Calculated properties

La2Rh4As3P in No. 115
functional: r2SCAN
ρ × λ (worst axis): 44.3 ×10⁻¹⁶ Ω m²

Y3GeO2 in Immm
functional: r2SCAN
ρ × λ (worst axis): 26.9 ×10⁻¹⁶ Ω m²

VSnSb in Fddd
functional: r2SCAN
ρ × λ (worst axis): 57.8 ×10⁻¹⁶ Ω m²

Ag5InTe6 in C2/m
functional: r2SCAN+rVV10
ρ × λ (worst axis): 26.8 ×10⁻¹⁶ Ω m²

titanium manganese aluminum carbide (TiMn2AlC2) in No. 194
functional: r2SCAN
ρ × λ (worst axis): 95.2 ×10⁻¹⁶ Ω m²

vanadium iridium silicide (V12IrSi3) in No. 47
functional: r2SCAN
ρ × λ (worst axis): 18.5 ×10⁻¹⁶ Ω m²

calcium copper zinc silicide (Ca3Cu2Zn2Si4) in No. 71
functional: r2SCAN
ρ × λ (worst axis): 30.9 ×10⁻¹⁶ Ω m²

ordered Hf0.5Zr4.5Zn in No. 123
functional: r2SCAN
ρ × λ (worst axis): 27.2 ×10⁻¹⁶ Ω m²

NiRu2Pt2 intermetallic in No. 139
functional: r2SCAN
ρ × λ (worst axis): 10.9 ×10⁻¹⁶ Ω m²
transport spin polarisation: 10 %

CuSnSb2 in I-42d
functional: r2SCAN+rVV10
ρ × λ (worst axis): 18.7 ×10⁻¹⁶ Ω m²

Nb2MnIr5 intermetallic in No. 38
functional: r2SCAN
ρ × λ (worst axis): 43.4 ×10⁻¹⁶ Ω m²

TiZn5 intermetallic in No. 65
functional: r2SCAN
ρ × λ (worst axis): 20.6 ×10⁻¹⁶ Ω m²